Calculations on the vapor-phase conversion of Ni(CO)3 into NiH(SiCl3)(CO)3 via SiHCl3 oxidative addition with ωB97X-D3(BJ) yield a Hirshfeld partial charge on the Ni atom of the first reactant of -0.04 e, an internuclear distance of the reacting Si–H bond in the second reactant of 1.47 angstrom, a Si-H Mayer BO (reacting bond, reactant 2) of 0.94 and a silicon partial charge in reactant 2 (Hirshfeld scheme) of 0.35 e.